Calculated properties

We ran PET-OMAD-S (machine-learned potential) on Cr3Si-type Nb3Sb and found that its ΔEf is -0.33 eV/atom.

When ZrNbSi (P3m1) is calculated with DFT-r2SCAN, the ΔEf is -0.21 eV/atom.

When V3NbN4 (Pm-3m) is calculated with DFT-r2SCAN, the ΔEf is -1.11 eV/atom.

We ran DFT-PBE on TiNb2CN2 (P-6m2) and found that its ΔEf is -0.93 eV/atom.

We ran PET-OMat-S (machine-learned potential) on TiWN2 (P-6m2) and found that its ΔEf is -1.07 eV/atom.

When ScInAlN3 (P3m1) is calculated with DFT-PBE, the ΔEf is -0.83 eV/atom.

When Ag3VSe4 (I-43m) is calculated with DFT-PBEsol, the ΔEf is -0.13 eV/atom.

When TlYSe2 (I4/mcm) is calculated with DFT (LDA) (remark: doubtful: it includes the strain energy of another functional's geometry), the ΔEf is -1.08 eV/atom.